{"formula": "La47NbAl16", "sg": "I4/mmm", "case": "no spin", "xc": "DFT-r2SCAN", "cell volume per atom [Å3/atom]": 30.6}
{"formula": "tetragonal AcRhSi3", "sg": "I4mm, tetragonal", "xc": "DFT-r2SCAN", "cell volume per atom [Å3/atom]": 18.9}
{"formula": "monoclinic Cd7Mg16S16Se8Sn", "sg": "Pm, monoclinic", "xc": "HSEsol", "cell volume per atom [Å3/atom]": 24.3}
{"formula": "BaPt4CdB2", "sg": "I-42m", "xc": "DFT-r2SCAN", "cell volume per atom [Å3/atom]": 20.5}